Calculated properties

Task: estimate the GGA-PBE result for PZT 50/50 (Pb₂ZrTiO₆) (space group I4/m) (remark: without LO-TO splitting).
Answer: highest optical phonon frequency at Γ 761 1/cm